Calculated properties

DFT-r2SCAN run on DyAlB4 (P6/mmm), (11-24) surface finished: surface energy = 2.0 J/m2
DFT-r2SCAN run on Co3IrGe3Sb6Te3 (R-3), (21-31) surface, NSP calculation (remark: may be polar) finished: surface energy = 1.0 J/m2
DFT-r2SCAN run on CdZnP4 (P41), (1 1 0) surface finished: surface energy = 0.8 J/m2
DFT-r2SCAN run on Li2ZnAl2(CN2)5 (C222), (1 1 1) surface (remark: may be polar) finished: surface energy = 0.7 J/m2
DFT-r2SCAN run on SrIn2SnO6 (R3), (01-15) surface (remark: may be polar) finished: surface energy = 1.4 J/m2
r2SCAN+rVV10 run on Li4CuAgSb2 (I-42d), (112) surface (remark: may be polar) finished: surface energy = 0.7 J/m2
DFT-r2SCAN run on MgSi10C10 (R3m), (0001) surface (remark: may be polar) finished: surface energy = 1.9 J/m2
DFT-r2SCAN run on GdAu3O6 (C2/c), (1 1 -5) surface (remark: may be polar) finished: surface energy = 1.2 J/m2
DFT-r2SCAN run on NaPb2LaSnSe5 (R3m), (10-17) surface finished: surface energy = 0.3 J/m2
DFT-r2SCAN run on Ca2MgZn4ON4 (P21/m), (1 0 2) surface finished: surface energy = 1.1 J/m2
DFT-r2SCAN run on Zn7InCrSn3ON11 (Pmn21), (1 1 0) surface, NSP calculation (remark: may be polar) finished: surface energy = 1.4 J/m2
DFT-r2SCAN run on Sr3Ga3N5 (P-1), (10-1) surface finished: surface energy = 0.9 J/m2
r2SCAN+rVV10 run on In4AlN5 (Cmc21), (5 1 0) surface finished: surface energy = 1.8 J/m2
DFT-r2SCAN run on Cd4OS3 (Pmn21), (210) surface finished: surface energy = 0.5 J/m2
DFT-r2SCAN run on AlB2-type magnesium diboride (P6/mmm), (11-22) surface finished: surface energy = 2.0 J/m2
DFT-r2SCAN run on YAg2Zn2(AsO4)3 (I41/acd), (101) surface (remark: may be polar) finished: surface energy = 1.0 J/m2
r2SCAN+rVV10 run on Al2O (aluminum(I) oxide) (Fmmm), (0 1 0) surface (remark: perhaps lowered by a distortion) finished: surface energy = 0.6 J/m2
r2SCAN+rVV10 run on CsK2As (Fm-3m), (100) surface finished: surface energy = 0.4 J/m2
r2SCAN+rVV10 run on Bi2PTe3Br3 (P31m), (2-1-12) surface finished: surface energy = 0.4 J/m2
r2SCAN+rVV10 run on BaV2O6 (barium metavanadate) (Pbam), (1 1 1) surface finished: surface energy = 0.6 J/m2
DFT-r2SCAN run on TlAgZn2As2Se4S2 (I222), (301) surface finished: surface energy = 0.4 J/m2
DFT-PBEsol run on RhPdBe2 (Fm-3m), (2 1 0) surface finished: surface energy = 2.7 J/m2
DFT-r2SCAN run on TbNbO4 (terbium niobate) (I41/amd), (1 0 0) surface finished: surface energy = 0.7 J/m2
DFT-r2SCAN run on VO2 (vanadium dioxide) (I-4m2), (1 0 0) surface finished: surface energy = 0.3 J/m2